Computed values

clean (110) surface of GaAs, C atom (bonded to 3 H and N; one of 4 alike) of intact adsorbed SiMe2(NMe2)2, surface coverage 0.74 nm⁻²; r²SCAN+rVV10; shortest bond length C-H 1.09 Å; longest bond length C-H 1.10 Å; bond length C-N 1.45 Å; height above the adsorbate-free surface's top heavy atom 3.6 Å
bare W(110), C atom (bonded to 2 H and 2 C, and to W of the surface) of intact adsorbed tricarbonyl(1,3-cyclohexadiene)ruthenium, coverage 0.88 per nm²; r²SCAN+rVV10 (remark: partly dissociated, with a bond stretched by over 18%); shortest bond length C-H 1.09 Å; longest bond length C-H 1.14 Å; shortest bond length C-C 1.52 Å; longest bond length C-C 1.53 Å; bond length C-W (to the surface) 2.65 Å; height above the adsorbate-free surface's top heavy atom 2.7 Å